Computed values

- Ti2Co4IrPt (space group P4/mmm, no. 123): LDA density of states within about 0.2 eV of the Fermi level 1.079 states/eV per atom
- Sr3Ta2TiO9 (space group P-3m1): HSE06 density of states within about 0.4 eV of the Fermi level 0.194 states/eV per atom, shear modulus (Hill average) 97.81 GPa, Young's modulus (Hill average) 250.6 GPa, elastic constant C11 313.7 GPa, elastic constant C12 119.5 GPa, elastic constant C13 138.7 GPa
- Li2CdPbO4 (space group P2/m, no. 10): MACE-MPA-0 (machine-learned potential) bulk modulus 74 GPa
- PbZnTe2 (space group P4/mmm, no. 123): PBEsol volume 28 Å³/atom
- HfTiS2Se2 (space group Cm, no. 8): optB88-vdW (remark: doubtful: the gap is so narrow that the bands may be crossed or inverted) computed smallest direct gap 0.090 eV
- CdCuZn2O4 (space group P2/m, no. 10): LDA density of states within about 0.2 eV of the Fermi level 0.448 states/eV per atom
- LuZn4 (space group I4/mmm, no. 139): r2SCAN bulk modulus 84 GPa
- Ni7Mg (space group Fm-3m, no. 225), -0.5% biaxial strain in the (001) plane: WC density of states within about 0.2 eV of the Fermi level 1.228 states/eV per atom, spin polarisation near the Fermi level -65.01 %, largest spin moment on one atom 0.505 μB